Simulation summary

| Compound | Symmetry | System | Theory | Result |
|---|---|---|---|---|
| rubidium tetrabromopalladate | I4/mmm | - | LDA | computed min. direct gap 1.291 eV |
| Ge3SiTiW | Cm | - | HSE06 | computed electronic band gap 0.00 eV |
| Pb3Cl3I2Br | R3 | - | GLLB-SC | computed electronic band gap 4.49 eV |
| La2InSbTe6 | Cm | - | rVV10 | volume per atom 37.6 Å3/atom |
| ordered Hf0.5Zr0.5B2 | Pmma | 2 + 2 superlattice | HSE06 | electronic density of states near the Fermi level (within about 0.4 eV) 0.082 states/eV per atom |
| potassium yttrium fluoride (KY2F7) | Cmmm | - | r²SCAN | lowest optical phonon frequency at Γ (imaginary shown as negative) 14.94 cm^-1; average high-frequency dielectric constant 2.065; zero-frequency electronic refractive index (directional average) 1.437 |
| scandium gallium nitride (Sc5GaN6) | Pmmm | - | PBEsol | elastic Debye temperature θ_D 821.1 K |
| B3 beryllium selenide | - | +1.2% biaxial strain in the (111) plane | LAK | strain energy E_s 2.951 meV atom⁻¹; mean in-plane stress (negative in compression) 2.213 GPa |